Simulation summary

| crystal | symmetry | system | experimental value | theory | remark | result |
|---|---|---|---|---|---|---|
| Mg2AgCuAs2 | P-4m2 | germanium replacing arsenic, 1 in 8 | - | PBE | - | lattice parameter a 4.060 Å; unit-cell parameter c 6.631 Å; ⟨d⟩ from the doped site to its 9 NNs 2.757 Å; change in average atomic volume -0.006 % |
| HfVSi4 | Pm | - | - | PBEsol | - | DOS within ~0.4 eV of EF 0.550 states/eV per atom |
| HfNbN2 | C2/m | (0 1 0) facet, 7.7 Å film | - | PBE | - | DOS within ~0.2 eV of EF 0.607 states/eV per atom |
| InAlPAs | R3m | - | - | PBEsol | - | lattice parameter a 4.073 Å; unit-cell parameter c 20.08 Å; ρ 4.277 g cm⁻³; average distance from each atom to its closest neighbor 2.472 Å; shortest interatomic distance 2.446 Å |
| LiFeVO4 | Cmcm | - | - | PBEsol | doubtful | DOS within ~0.4 eV of EF 0.388 states/eV per atom; degree of spin polarisation around EF -99.58 % |
| Nb | - | (0 0 1) facet, 13.2 Å film | Nb (Im-3m): mean surface energy 2.1 J/m² (high temperature, printed temperature unit doubtful) | PBE | - | E_surf 2.30 J/m^2 |
| PtPd3Si2Ge2 | Cmc21 | - | - | r2SCAN | - | mean interatomic distance between germanium and its 8 nearest neighbouring atoms 2.642 Å |
| NbWMoSi6 | Fmm2 | neutral interstitial boron, 27-atom cell | - | PBE | - | DOS within ~0.4 eV of EF 0.187 states/eV per atom |
| Sn5C4Ge | R3m | - | - | PBEsol | - | average volume per atom 18.0 Å^3/atom |
| GaBP2 | P3m1 | - | - | PBE | - | calculated largest eigenvalue gap in the neighborhood of the Fermi level 0.397 eV; calculated gap between the highest occupied and lowest unoccupied levels 0.397 eV |
| AgAuF4 | I4/mcm | O substituting for F, 6.25% O | - | HSE06@PBE | - | calculated largest eigenvalue gap in the neighborhood of the Fermi level 1.479 eV; calculated gap between the highest occupied and lowest unoccupied levels 1.479 eV; net spin magnetization integrated over the cell 1 μ_B; largest single-site spin moment (m_max) 0.217 μ_B |
| Cu2InAlSe4 | P-3m1 | (11-20) facet, 3.9 Å film | - | PBE | - | E_surf 0.02 J/m^2 |
| Si5CGe4 | R3m | - | - | PBEsol | - | E_form 0.23 eV/atom |
| CdZnO2 | P3m1 | - | - | PBEsol | - | lattice parameter a 3.376 Å; unit-cell parameter c 16.87 Å |
| Hf2Zr2S5Se3 | Cm | sheet, 2 layers | - | PBE+D3(BJ) | - | cleavage energy Ecl 0.43 J/m^2 |
| NaTh3 | Pm-3m | (1 1 1) facet, 8.6 Å film | - | r2SCAN | - | E_surf 0.91 J/m^2 |
| In4BAs2Sb3 | Cm | neutral indium-on-arsenic antisite (site 2 of 2), 30-atom cell, from the pure elements | - | PET-OMAD-S (machine-learned potential) | - | formation energy 1.87 eV |
| PbC2O4 | P-1 | freestanding sheet, 2 layers | - | HSE06@PBE | - | calculated energy band gap 4.35 eV |
| NbMo2 | P-3m1 | (10-10) facet, 13.1 Å film | - | AM05 | doubtful: the cells may differ in a second way, such as a distortion that only some of them made, so their differences needn't come from the stated change | E_surf 2.65 J/m^2 |
| GaAl4Sb5 | R3m | (11-20) facet, 4.3 Å film | - | BLYP+D3 | - | E_vac − E_CBM 3.10 eV |
| HgZnSe2 | P63mc | (10-10) facet, 10.8 Å film | - | PBEsol | - | E_vac − E_CBM 4.78 eV |
| TiBr3 | P-1 | freestanding sheet, 2 layers | - | PBE+D3(BJ) | - | cleavage energy Ecl 0.26 J/m^2 |
| Pb2GeSi3N8 | Pm | - | - | PET-OMat-S (machine-learned potential) | - | E_form -0.10 eV/atom |
| Al2AsP | P-4m2 | tin replacing phosphorus, 1 in 8 | - | PBEsol | - | lattice parameter a 3.977 Å; unit-cell parameter c 5.606 Å; ⟨d⟩ from the doped site to its 4 NNs 2.602 Å; change in average atomic volume 2.377 % |